Formula  System  Method  Remark  Binding energy to a neighboring Cu vacancy (positive = attractive) [eV]  Migration barrier into a neighboring Cu vacancy [eV]
Be_Cu in a-Cu50Ta50  averaged over the different sites  RPBE on r2SCAN geometries  not checked against measurements; a learned potential made the glass; only 2 sites gave a value; sites were chosen for an easy hop of the host's atom  0.05  0.66
Zn on Cu's site in amorphous Cu50Ta50  mean over sites  r2SCAN  not checked against measurements; a learned potential made the glass; only 2 sites gave a value; sites were chosen for an easy hop of the host's atom  0.07  0.64